Calculated properties

r²SCAN+U gives tetragonal VPbO₃ a density of 7.42 g/cm3.

r²SCAN+rVV10 predicts that MnNH₃S [#2] has a net spin moment of 0.00 μ_B/atom.

r²SCAN gives NbSc₂LaBa₂O₉ [#164] a mean atomic volume of 13.8 A^3/atom.

GGA-PBE predicts that ZrNiLi₂O₄ [#123] has a density of 4.97 g/cm3, a formation energy ΔEcp relative to the most competing phases of 149 meV per atom and an energy of cohesion of 5.45 eV atom⁻¹.